We ran PBEsol on GeSi6C (Amm2) (-1.5% uniaxial strain along [001]) and found that its mean density of states in a window of roughly ±0.2 eV centred on E$_{F}$ is 0.135 states/eV per atom, its energy relative to the unstrained structure is 1.255 meV atom⁻¹ and its stress along the uniaxial loading direction (positive for tension) is -1.401 GPa.
We ran LDA on Ga$_{4}$AlAs$_{5}$ (I-4) (biaxially strained by +1% in the (001) plane) and found that its m$_{h}$* (harmonic average over directions) is 0.102 mₑ, its energy relative to the unstrained structure is 1.596 meV atom⁻¹ and its mean biaxial stress (tension positive) is 1.148 GPa.
We ran r2SCAN+rVV10 on MnPdPtO$_{6}$ (P-31m) (remark: not the ground state) and found that its V/N is 11.1 Å3/atom.
We ran PBEsol on Gd$_{2}$Ni$_{8}$SnGe (Immm) and found that its net spin moment is 1.18 μB/atom.